DFT (r2SCAN) predicts that an In atom (bonded to 6 O; 3.19 Å from the defect) at an O vacancy with one H 3.9 Å away (charge +1; as H on metal; the missing O was bonded to 1 In and 3 Zn; the metals nearest to the vacant site are Zn at 2.0 Å, Zn at 2.1 Å, Zn at 2.4 Å, In at 2.5 Å and In at 3.0 Å) in amorphous In-Ga-Zn oxide (In:Ga:Zn = 3:1:1) (remark: not checked against measurements; a learned potential made the glass; without the cell's charged background, about 0.2 eV higher per unit of positive charge; with the core hole its sign may differ) has an initial-state In 1s binding-energy shift (relative to its element's mean in the defect-free film) of 0.17 eV and an initial-state In 1s binding-energy shift (relative to the same atom without the defect) of 0.01 eV.